Calculated properties

formula; system; theory; remark; log10 of the uptake rate ratio, TiN(100) versus SiO₂, 150 °C; log10 of the uptake rate ratio, TiN(100) versus SiO₂, 250 °C; log10 of the uptake rate ratio, TiN(100) versus SiO₂, 350 °C
bare TiN(100) versus amorphous SiO2 with 4.1 OH per nm²; "initial uptake of (1-ethyl-1,4-cyclohexadiene)(ethylbenzene)ruthenium after the inhibitor butylphosphonic acid (100 Pa; a full layer wherever it stays), precursor at 10 Pa"; transition-state theory on optB88-vdW//r2SCAN+rVV10 (no better than guessing on published processes); "r2SCAN+rVV10 missed its lab check on sticking probabilities; first steps on ideal surfaces, not a film's selectivity; one patch of a glass that a learned potential made; the reference surface relaxed to a lower form; the slab has a lower form; this approach missed its lab check on selectivity; uptake on SiO2 may be too low; uptake on TiN(100) may be too low"; -73.7; -60.7; -51.8